First-principles data

Calculations on Si2Cl6 adsorbed on a full inhibitor layer of (dimethylamino)trimethylsilane (bound by SiMe3(NMe2) + H* → SiC3H9* + C2H7N; 2.8 per nm²), less one molecule per cell, on amorphous SiO2 with 4.1 OH per nm² (1.45 nm² cell, gas at 10 Pa) with transition-state theory on HSE06-D3(BJ)//r2SCAN+rVV10 (remark: not checked against measurements; one patch of a glass that a learned potential made; the slab has a lower form; with estimated vibrations) yield a log10 of the fractional coverage of physisorbed or chemisorbed intact molecules in equilibrium with the gas at 400 °C, not counting reactions of -8.7.
Calculations on (cyclopentadienyl)tris(dimethylamido)hafnium adsorbed on a full inhibitor layer of 2,2,6,6-tetramethyl-3,5-heptanedione (enol) (bound by Hthd + NH2* → C11H19O2* + NH3; 1.7 per nm²) on a-Si3N4 surface bearing 4.3 NH2 groups and 4.3 NH groups per nm² (1.16 nm² surface unit cell, gas-phase pressure of 10 Pa) with transition-state theory on ωB97M-V//r2SCAN+rVV10 (remark: not checked against measurements; one patch of a glass that a learned potential made; the slab has a lower form; with estimated vibrations) yield a log10 of the fractional coverage of physisorbed or chemisorbed intact molecules in equilibrium with the gas at 250 °C, not counting reactions of -7.8.
With transition-state theory on r2SCAN+rVV10, we obtain for HfCl4 adsorbed on a full inhibitor layer of aniline (bound by aniline → C6H6N* + H*; 2.7 per nm²), less one molecule per cell, on bare NiSi(010) slab cut from the Pnma cell with b as its shortest edge (1.13 nm² surface unit cell, gas-phase pressure of 10 Pa) (remark: not checked against measurements; the slab has a lower form; with estimated vibrations) a log10 of the fractional coverage of physisorbed or chemisorbed intact molecules in equilibrium with the gas at 250 °C, not counting reactions of -1.3.
With transition-state theory on optB88-vdW//r2SCAN+rVV10, we obtain for tricarbonyl(1,3-cyclohexadiene)ruthenium adsorbed on a-Ta2O5 with a surface OH coverage of 4.7 per nm² (1.27 nm² surface unit cell, gas-phase pressure of 10 Pa) (remark: not checked against measurements; one patch of a glass that a learned potential made; the slab has a lower form) a log10 of the fractional coverage of physisorbed or chemisorbed intact molecules in equilibrium with the gas at 250 °C, not counting reactions of -3.2.
With transition-state theory on HSE06-D3(BJ)//r2SCAN+rVV10, we obtain for acetylacetone (enol) adsorbed on amorphous WO3 with 4.1 OH/nm² (model of the native oxide on W) (1.46 nm² surface unit cell, gas-phase pressure of 10 Pa) (remark: not checked against measurements; one patch of a glass that a learned potential made) a log10 of the fractional coverage of physisorbed or chemisorbed intact molecules in equilibrium with the gas at 250 °C, not counting reactions of -5.4.
With transition-state theory on optB88-vdW//r2SCAN+rVV10, we obtain for H2 adsorbed on a full inhibitor layer of acetylacetone (enol) (bound by Hacac + OH* → C5H7O2* + H2O; 3.0 per nm²) on hydroxylated monoclinic ZrO2(-111), with 4.5 bridging OH per nm² (1.33 nm² cell, gas at 10 Pa) (remark: r2SCAN+rVV10 missed its lab check on layers' densities and losses) a log10 of the fractional coverage of physisorbed or chemisorbed intact molecules in equilibrium with the gas at 250 °C, not counting reactions of -8.6.
With transition-state theory on rev-vdW-DF2//r2SCAN+rVV10, we obtain for dicarbonyl(methylcyclopentadienyl)(nitrosyl)molybdenum adsorbed on a full inhibitor layer of aniline (bound by aniline → C6H6N* + ½ H2; 2.0 per nm²), less one molecule per cell, on bare W(110) surface (1.48 nm² surface unit cell, gas-phase pressure of 10 Pa) (remark: not checked against measurements; the adsorbed molecule has taken so much charge that it has all but reacted; with estimated vibrations) a log10 of the fractional coverage of physisorbed or chemisorbed intact molecules in equilibrium with the gas at 250 °C, not counting reactions of 0.0.
With transition-state theory on ωB97M-V//r2SCAN+rVV10, we obtain for (benzene)(1,3-cyclohexadiene)ruthenium adsorbed on AlN(0001) fully covered by NH2 and NH3 in a 3:1 ratio, one per top Al site (1.00 nm² surface unit cell, gas-phase pressure of 10 Pa) (remark: not checked against measurements; the polar slab has an unscreened field) a log10 of the fractional coverage of physisorbed or chemisorbed intact molecules in equilibrium with the gas at 250 °C, not counting reactions of -7.0.
Calculations on tetrakis(dimethylamido)hafnium adsorbed on a full inhibitor layer of butanoic acid (bound by nPrCOOH → C4H7O2* + ½ H2; 6.3 per nm²) on bare Ru(0001) (1.57 nm² cell, gas at 10 Pa) with transition-state theory on optB88-vdW//r2SCAN+rVV10 (remark: not checked against measurements; with estimated vibrations) yield a log10 of the fractional coverage of physisorbed or chemisorbed intact molecules in equilibrium with the gas at 250 °C, not counting reactions of -8.8.
With transition-state theory on optB88-vdW//r2SCAN+rVV10, we obtain for RuO4 adsorbed on O-precovered Mo(110) (θ = 0.5 ML, threefold hollows, 2×1 structure) (1.12 nm² surface unit cell, gas-phase pressure of 10 Pa) (remark: not checked against measurements; includes a rearrangement of the surface; the adsorbed molecule has a nearly broken bond) a log10 of the fractional coverage of physisorbed or chemisorbed intact molecules in equilibrium with the gas at 250 °C, not counting reactions of 0.0.
With transition-state theory on rev-vdW-DF2//r2SCAN+rVV10, we obtain for tricarbonyl(trimethylenemethane)ruthenium adsorbed on a full inhibitor layer of aniline (bound by aniline → C6H6N* + ½ H2; 4.5 per nm²), less one molecule per cell, on clean (100)-oriented TiN surface (1.78 nm² surface unit cell, gas-phase pressure of 10 Pa) (remark: not checked against measurements; with estimated vibrations) a log10 of the fractional coverage of physisorbed or chemisorbed intact molecules in equilibrium with the gas at 250 °C, not counting reactions of -13.6.
With transition-state theory on r2SCAN+rVV10, we obtain for tetrakis(dimethylamido)hafnium adsorbed on a full inhibitor layer of 1,2,4-triazole (bound by triazole → C2H2N3* + ½ H2; 5.4 per nm²) on bare Cu(111) surface (1.48 nm² surface unit cell, gas-phase pressure of 10 Pa) (remark: not checked against measurements; with estimated vibrations) a log10 of the fractional coverage of physisorbed or chemisorbed intact molecules in equilibrium with the gas at 250 °C, not counting reactions of -0.6.
Calculations on SnCl4 adsorbed on hydrogen-terminated silicon (110) surface with one H atom on each topmost Si (1.25 nm² surface unit cell, gas-phase pressure of 10 Pa) with transition-state theory on rev-vdW-DF2//r2SCAN+rVV10 (remark: not checked against measurements) yield a log10 of the fractional coverage of physisorbed or chemisorbed intact molecules in equilibrium with the gas at 250 °C, not counting reactions of -9.6.
Calculations on HfCl4 adsorbed on amorphous Al2O3 with 7.2 F per nm² (1.11 nm² cell, gas at 10 Pa) with transition-state theory on optB88-vdW//r2SCAN+rVV10 (remark: not checked against measurements; includes a rearrangement of the surface; one patch of a glass that a learned potential made; the slab has a lower form) yield a log10 of the fractional coverage of physisorbed or chemisorbed intact molecules in equilibrium with the gas at 250 °C, not counting reactions of -1.3.
Calculations on tetrakis(tert-butoxo)hafnium adsorbed on a full inhibitor layer of butanethiol (bound by BuSH + OH* → C4H9S* + H2O; 3.3 per nm²) on a-HfO2 with a surface OH coverage of 6.7 per nm² (1.19 nm² surface unit cell, gas-phase pressure of 10 Pa) with transition-state theory on rev-vdW-DF2//r2SCAN+rVV10 (remark: not checked against measurements; crowded by its periodic images; one patch of a glass that a learned potential made; with estimated vibrations) yield a log10 of the fractional coverage of physisorbed or chemisorbed intact molecules in equilibrium with the gas at 250 °C, not counting reactions of -8.8.
Calculations on MoCl5 adsorbed on bare Pt(111) surface (1.07 nm² surface unit cell, gas-phase pressure of 10 Pa) with transition-state theory on r2SCAN+rVV10 (remark: includes a change of the surface's moments; its electronic state is in doubt) yield a log10 of the fractional coverage of physisorbed or chemisorbed intact molecules in equilibrium with the gas at 250 °C, not counting reactions of 0.0.
With transition-state theory on rev-vdW-DF2//r2SCAN+rVV10, we obtain for tetrakis(dimethylamido)hafnium adsorbed on a full inhibitor layer of acetic acid (bound by AcOH + OH* → C2H3O2* + H2O; 5.6 per nm²) on native copper oxide modeled as Cu2O(100) with 5.6 bridging OH nm⁻² (1.43 nm² surface unit cell, gas-phase pressure of 10 Pa) (remark: not checked against measurements; with estimated vibrations) a log10 of the fractional coverage of physisorbed or chemisorbed intact molecules in equilibrium with the gas at 250 °C, not counting reactions of -17.9.